Computed values

crystal; space group; theory; net spin moment [μB/atom]
MgO6Ta2Tl; R3, #146; r2SCAN meta-GGA; 0.10
cesium tetrafluoroargentate(III) (CsAgF4); I-4m2, #119; r2SCAN meta-GGA; 0.00
Nb3AsCl6; P-6; r2SCAN+rVV10; 0.00
CuKP; P6_3/mmc, #194; r2SCAN meta-GGA; 0.00
Mo6Se8Y; R-3, #148; r2SCAN meta-GGA; 0.00
NiAs-type titanium(II) sulfide; -; r2SCAN+rVV10; 0.00
indium oxyiodide (InOI); Pmmn, #59; vdW-DF3-opt2; 0.00
Al2PdTc; Fm-3m, #225; DFT (PBE); 0.00
M'-type lutetium tantalate; -; r2SCAN meta-GGA; 0.00
Br3Na4PZn; P6_3/mmc, #194; r2SCAN meta-GGA; 0.00
BaBiIn; P-3m1, #164; r2SCAN+rVV10; 0.00
InMgPS; Pmn2_1, #31; HSE06 hybrid DFT; 0.00
CsZn4As3; P-43m; r2SCAN meta-GGA; 0.00
Hf3TcNi2Sb3; P3m1; r2SCAN meta-GGA; 0.00
potassium dichloroiodate(I) (KICl2); P6_3/mmc, #194; DFT (PBE); 0.00
P2Rh3Sc3Si; P-62m, #189; DFT (PBEsol); 0.00
Al3TiY2; R-3m, #166; DFT (PBEsol); 0.00
Ti4Cu2C2N; P-3m1; r2SCAN meta-GGA; 0.00
Nb4Pd; Fmmm, #69; r2SCAN+rVV10; 0.00
In2LuMg; Cmcm, #63; r2SCAN meta-GGA; 0.00
LuS2Tl; P-3m1, #164; r2SCAN+rVV10; 0.00
Ti3ZnO; Pm-3m; r2SCAN meta-GGA; 0.00
Cd3IBr5; Pmn21; HSE06+D3; 0.00
CsLiO8Re2; P-3, #147; r2SCAN+rVV10; 0.00
S3Tl2Zr; P2_1/m, #11; r2SCAN meta-GGA; 0.00
MoTi; Cmmm, #65; DFT (PBE); 0.00
TiNbB2Cl2; P3m1; DFT (PBEsol); 0.00
magnesium nickel hydride (Mg2NiH4); P-42_1c, #114; r2SCAN meta-GGA; 0.00
TlAgMg2Te3; P3m1; r2SCAN meta-GGA; 0.00
BaCdSi; P6_3/mmc, #194; r2SCAN meta-GGA; 0.00
Bi2O4Zn; I222, #23; r2SCAN meta-GGA; 0.00
SrPdN; P4/mmm; r2SCAN meta-GGA; 0.00